{"compound": "Pb₂ZrSnO₆", "space_group": "R3m", "method": "revTPSS", "computed band gap [eV]": 2.93}